First-principles data

antifluorite Mg2Ge [Fm-3m] / PBEsol / lattice parameter along the a axis: 6.361 Å / density: 3.129 g/cm3 / average distance from each atom to its closest neighbor: 2.754 Å; vs measured: a = 6.356 Å (CaF2 type, X-ray powder diffraction), density = 3.09 g/cm³ (298 K)
FeS, two-dimensional structure / PBEsol / lattice parameter along the a axis: 3.554 Å / average distance from each atom to its closest neighbor: 2.156 Å / geometric thickness (center to center of the outermost atoms): 2.442 Å / shortest center-to-vertex distance in the S coordination polyhedron: 2.156 Å / longest S bond length in the first coordination shell: 2.156 Å
CaFCl [#194], uniaxially strained by -0.75% along [1-100] / PBE / lattice parameter along the a axis: 3.908 Å / lattice parameter c: 8.415 Å / density: 2.802 g/cm3 / average distance from each atom to its closest neighbor: 2.526 Å / shortest center-to-vertex distance in the F coordination polyhedron: 2.260 Å / longest F bond length in the first coordination shell: 2.266 Å
Na3CuI4 [R-3m], at 2 GPa / PBE / lattice parameter along the a axis: 4.310 Å / lattice parameter c: 43.23 Å / density: 4.586 g/cm3 / average distance from each atom to its closest neighbor: 3.041 Å / shortest center-to-vertex distance in the I coordination polyhedron: 2.907 Å / longest I bond length in the first coordination shell: 3.148 Å